Computed values

When Pb2Nb2O7 (Fd-3m) (-2.4% biaxial strain in the (001) plane) is calculated with DFT (PBE) (remark: doubtful), the directional harmonic mean hole mass ⟨1/m_h*⟩⁻¹ is 1.585 m0 and the strain-induced change in total energy is 13.86 meV atom⁻¹.
We ran DFT (PBE) on BaGa2ZrO6 (P4/mmm) (on the lattice of BaAl2ZrO6) and found that its directional harmonic mean hole mass ⟨1/m_h*⟩⁻¹ is 1.049 m0.
We ran PBE+D4 on NaAlTe2 (I4/mcm) (+4.5% uniaxial strain along [100]) (remark: doubtful) and found that its directional harmonic mean hole mass ⟨1/m_h*⟩⁻¹ is 0.691 m0.
When Ge2Sc2S5 (P-3m1) is calculated with DFT (PBE), the directional harmonic mean hole mass ⟨1/m_h*⟩⁻¹ is 0.536 m0.
We ran DFT (PBE) on ordered Hf0.75Zr0.25O2 (P1) and found that its directional harmonic mean hole mass ⟨1/m_h*⟩⁻¹ is 1.919 m0, its modulus of rigidity (Hill average) is 102.2 GPa, its VRH-averaged elastic modulus E is 260.6 GPa, its VRH Poisson's ratio is 0.275 and its longitudinal wave speed c_L in a polycrystal is 6.011 km s⁻¹.
When GeBiInS4 (R3m) is calculated with DFT-LDA (remark: doubtful: the gap is so narrow that the bands may be inverted), the directional harmonic mean hole mass ⟨1/m_h*⟩⁻¹ is 0.289 m0.
When PbCaZr2O6 (R3m) is calculated with DFT (PBE), the directional harmonic mean hole mass ⟨1/m_h*⟩⁻¹ is 1.652 m0.
We ran DFT (PBEsol) on InScZnO4 (R3m) (on the lattice of InGaZnO4) and found that its directional harmonic mean hole mass ⟨1/m_h*⟩⁻¹ is 1.683 m0.